crystal & case & theory & remark & result \\
\hline
Si dangling bond back-bonded to three Si atoms near the SiO₂/Si(001) interface & 0.7 Å into the Si from interface 2, total charge 0, reaction: Si-H + H2O → Si-OH + H2 & r2SCAN+rVV10 & one path at one site in one model; not checked against measurements & energy barrier from the initial state to the transition state 1.65 eV; energy of the transition state relative to the final state 1.83 eV; reaction energy, ΔE -0.18 eV \\
an O vacancy near the interface of orthorhombic Hf0.5Zr0.5O2(100) on amorphous Al2O3 & 2.1 Å into the orthorhombic Hf0.5Zr0.5O2 from interface 1, total charge +1, reaction: H in the O vacancy → the vacancy + H on a nearby anion & r²SCAN & one path at one site in one model; not checked against measurements & energy barrier from the initial state to the transition state 3.05 eV \\